| Crystal | Symmetry | Case | Theory | Remark | Result |
|---|---|---|---|---|---|
| orthorhombic PbHg<sub>3</sub>S<sub>2</sub>Se<sub>2</sub> | Fmm2 | - | PBEsol | - | bulk elastic modulus 47 GPa |
| monoclinic Pb<sub>2</sub>Sn<sub>2</sub>HgS<sub>5</sub> | Cm | Cm configuration, 50% heteroatomic pairs | LDA | doubtful: it includes the strain energy of another functional's geometry | relative energy vs. the Cm ordering with 14% heteroatomic pairs 0.026 meV atom⁻¹ |
| Zr3S4Te2 | C2/m | - | r²SCAN+D3(BJ) | - | mass per unit volume 4.571 g cm⁻³; average nearest-neighbor distance ⟨d<sub>NN</sub>⟩ 2.610 Å; a-axis length 14.96 Å; unit cell dimension b 3.745 Å; cell length c 8.918 Å; cell angle beta (conventional cell) 107.1 degrees |
| Zr4AsSe5 | C2/m | -2.4% biaxial strain in the (001) plane | HSE06 | - | calculated energy band gap 0.00 eV |
| monoclinic Zr<sub>4</sub>RuSi<sub>4</sub> | C2/m | - | PBEsol | - | DOS near E<sub>F</sub> (about ±0.2 eV) 0.480 states/eV per atom |
| NbRu8 | I4/mmm | - | GFN1-xTB (tight binding) | - | average volume per atom 14.3 A^3/atom |
| monoclinic Y<sub>2</sub>Co<sub>2</sub>CIn<sub>2</sub> | C2/m | at a pressure of 10 GPa | r²SCAN | - | longest Co bond length in the first coordination shell 1.751 Å; ΔV/V<sub>0</sub> -8.636 % |
| HgZnSeTe | Pmn21 | +1% uniaxial strain along [100] | PET-OMAD-S (machine-learned potential) | - | strain energy E<sub>s</sub> 0.377 meV atom⁻¹; tension-positive uniaxial stress 0.434 GPa |
| tetragonal Ti<sub>3</sub>Ru<sub>5</sub>Al<sub>2</sub> | P4/mmm | - | PBEsol | - | formation enthalpy -0.74 eV atom⁻¹ |
| O | I4/mmm | at 4 GPa, started as Fmmm | r²SCAN+rVV10 | doubtful: the cell's symmetry or starting geometry may have kept it from a lower structure | DOS near E<sub>F</sub> (about ±0.2 eV) 0.349 states/eV per atom; average electron speed at the Fermi level 6.093 10⁵ m/s; enthalpy with the I4/mmm phase taken as zero 0.000 meV atom⁻¹ |
| rhombohedral ScZn<sub>3</sub>AlO<sub>6</sub> | R3m | at a pressure of 4.5 GPa | evGW0@r²SCAN | - | calculated E<sub>g</sub> (direct) 4.586 eV |
| B2 TiPd | Pm-3m | at a pressure of 7.5 GPa | r²SCAN-L | - | DOS near E<sub>F</sub> (about ±0.2 eV) 1.549 states/eV per atom; average electron speed at the Fermi level 3.553 10⁵ m/s |
| Ti7In | Cmmm | at 3 GPa | GAM | - | DOS near E<sub>F</sub> (about ±0.2 eV) 1.335 states/eV per atom |
| tetragonal CoNi<sub>4</sub> | I4/m | +1.5% shear, axes [110] and [001] | HISS | - | magnetization M 0.97 μ_B/atom |
| C10H6Br2AgI4N2 | P-1 | on the lattice of C10H6Br2CuI4N2 | r²SCAN | doubtful: a missing or small moment may come from starting with too little spin, or none | DOS near E<sub>F</sub> (about ±0.4 eV) 0.113 states/eV per atom |
| tetragonal Au<sub>5</sub>PbGe | P4/mmm | - | HSEsol | - | calculated energy band gap 0.00 eV |
| monoclinic C<sub>10</sub>H<sub>4</sub>Br<sub>2</sub>N<sub>4</sub>S<sub>4</sub> | P2<sub>1</sub>/c | - | r²SCAN+D3(BJ) | without LO-TO splitting | highest optical phonon frequency at Γ 3224 cm^-1 |
| trigonal CoAg<sub>2</sub>Cu<sub>3</sub>Sn<sub>6</sub> | P3m1 | - | MVS | - | calculated energy band gap 0.00 eV |
| orthorhombic Cr<sub>4</sub>Fe<sub>2</sub>AlGa | Pmmn | - | HSE06 | - | calculated energy band gap 0.00 eV |
| monoclinic ScZr<sub>5</sub> | Cm | at a pressure of 2 GPa | PBEsol | - | DOS near E<sub>F</sub> (about ±0.2 eV) 0.757 states/eV per atom |
| rhombohedral LiSmS<sub>2</sub> | R-3m | - | PBEsol+SOC | - | DOS near E<sub>F</sub> (about ±0.2 eV) 2.046 states/eV per atom; highest spin magnetic moment among all atomic sites 5.095 μ_B; max. abs. orbital moment on a single atom 1.989 μ_B |
| orthorhombic Hf<sub>2</sub>TiVO<sub>8</sub> | Pmm2 | at a pressure of 4.5 GPa | SevenNet-l3i5 (machine-learned potential) | - | average volume per atom 12.6 A^3/atom |
| rhombohedral InAlO<sub>3</sub> | R3c | (10-10) plane strained biaxially by -3% | PBEsol | - | ε(0) 14.3 |
| rhombohedral ZnFe<sub>2</sub>CrO<sub>6</sub> | R3 | - | MACE-MPA-0 (machine-learned potential) | - | elastic constant C<sub>44</sub> 42.85 GPa; Poisson's ratio (Voigt–Reuss–Hill average) 0.334; v<sub>L</sub> (polycrystal) 6.348 km/s; transverse elastic wave velocity in the polycrystal 3.171 km/s; θ<sub>D</sub> from the mean sound velocity 483.6 K |